Q: What does r2SCAN meta-GGA give for VSiTe in P4/nmm (remark: With all its spins parallel, the crystal lies 6.5 meV per spin above this order in r2SCAN+rVV10, which is far less than in the model. So its spins don't follow the model, and none of these values can be relied on)?
A: The average spin moment ms per V site including the moments it induces is 0.84 μB.

Task: estimate the r2SCAN meta-GGA result for LaMg7Ag5 in Imm2.
Answer: formation energy per atom -0.2 eV per atom